Calculated properties

When phosphorus at an interstitial site (P_i) in VSi2 (space group No. 180) (p(PH3) = p(H2) = 1 bar, assuming no compound formation) is calculated with r²SCAN (remark: not checked against measurements), the log10 of the equilibrium concentration of dissolved P in atoms per host atom at 100 °C is -53.8, the log10 of the equilibrium concentration of dissolved P in atoms per host atom at 400 °C is -29.9 and the log10 of the equilibrium concentration of dissolved P in atoms per host atom at 800 °C is -18.6. We ran RPBE on rescaled r2SCAN geometries on interstitial P in IrSi (space group Pnma) (P takes a site of Si and pushes that atom out, under 1 bar each of PH3 and H2, if no compound forms) (remark: not checked against measurements; the lowest interstitial has a host atom off its site, which may take a high barrier to reach; in the undisturbed crystal it would dissolve less, bind to vacancies more strongly and perhaps move faster) and found that its log10 of the equilibrium concentration of dissolved P in atoms per host atom at 100 °C is -27.1, its log10 of the equilibrium concentration of dissolved P in atoms per host atom at 400 °C is -14.6 and its log10 of the equilibrium concentration of dissolved P in atoms per host atom at 800 °C is -8.7. We ran RPBE on rescaled r2SCAN geometries on phosphorus at an interstitial site (P_i) in Al (space group No. 225) (1 bar P2 atmosphere, in the absence of compound formation) (remark: not checked against measurements) and found that its log10 of the equilibrium concentration of dissolved P in atoms per host atom at 100 °C is -25.7, its log10 of the equilibrium concentration of dissolved P in atoms per host atom at 400 °C is -15.9 and its log10 of the equilibrium concentration of dissolved P in atoms per host atom at 800 °C is -11.3. We ran PBEsol on rescaled r2SCAN geometries on P trapped at a vacancy in Pd (space group No. 225) (vacancies in thermal equilibrium, P2 partial pressure of 1 bar, neglecting compound formation) (remark: not checked against measurements; run without spin, though r2SCAN would give the crystal moments; beyond the dilute limit, so only a formal value) and found that its log10 of the equilibrium concentration of dissolved P in atoms per host atom at 100 °C is 27.6, its log10 of the equilibrium concentration of dissolved P in atoms per host atom at 400 °C is 13.9 and its log10 of the equilibrium concentration of dissolved P in atoms per host atom at 800 °C is 7.6.